Calculations on the (111) surface plane of fcc gold (14.2 Å film) with DFT-PBEsol yield a surface energy γ of 0.99 J/m^2. In the lab, Au (fcc, Fm-3m) shows a mean surface energy of 1.4 J/m² (solid surface tension).
With DFT-r2SCAN, we obtain for a neutral palladium monovacancy in half-Heusler HfPdSn in F-43m (24-atom cell, from the pure elements) an E_form of 3.05 eV.
Calculations on the (11-20) surface plane of ordered In0.5Al0.5P0.5As0.5 in R3m (6.2 Å film) with DFT-PBE yield an ionization energy of 5.27 eV.
Calculations on ordered GaSe0.25S0.75 in Cm with PBE0@PBE yield a computed band gap Eg of 2.91 eV.
Calculations on TiWN in P3m1 with revPBE yield an electronic density of states near the Fermi level (within about 0.2 eV) of 0.405 states/eV per atom and a mean Fermi speed of 5.393 10⁵ m/s.
Calculations on hexagonal close-packed titanium with DFT-PBE yield an a of 2.941 angstrom, a c of 4.650 angstrom, a density ρ of 4.565 g cm⁻³, a mean nearest-neighbour distance of 2.879 angstrom and a shortest interatomic contact of 2.879 angstrom. Experimentally, it has a = 2.95, c = 4.7 Å (hcp (A3)) and a density of 4.51 g/cm³ (α, hexagonal close-packed, 298 K).
With DFT-PBE, we obtain for a free-standing 2D crystal of ordered In0.75Ga0.25Se0.625S0.375 a computed band gap Eg of 1.55 eV.
With SevenNet-0 (machine-learned potential), we obtain for ordered Mg0.2Zn0.4Cd0.4O in Cm a GH of 30.64 GPa, a VRH-averaged elastic modulus E of 84.05 GPa, a highest zone-center phonon frequency of the computed cell of 521.3 1/cm, a mixing enthalpy with respect to Cm MgZn4O5 and Cm MgCd4O5 of 9.656 meV per atom, a ν_VRH of 0.372 and a longitudinal sound velocity vl (polycrystalline) of 5.254 km/s.
Calculations on nitrogen at the carbon position (next to 3 Si and 1 Ta) in TaWSi2C4 in P3m1 (1 in 16) with DFT-PBE yield an electronic density of states near the Fermi level (within about 0.4 eV) of 0.381 states/eV per atom.
Calculations on a sheet of Zn2GeP2Cl2 in C2 (2 layers) with PBEsol+D3(BJ) (remark: doubtful) yield an electron affinity χ of 3.94 eV.
Calculations on Cd6S3Se2Te in P3m1 with DFT-PBE yield a computed E_LUMO − E_HOMO of 0.000 eV.
Calculations on thallium hexachlorostannate (Tl2SnCl6) in Fm-3m with DFT-PBEsol yield an a of 9.865 angstrom, a density ρ of 5.120 g cm⁻³, a mean nearest-neighbour distance of 2.672 angstrom and an average nearest-neighbor distance around Tl (CN = 12) of 3.488 angstrom. When it is measured, a = 9.99 Å (K2PtCl6 type (J1_1)).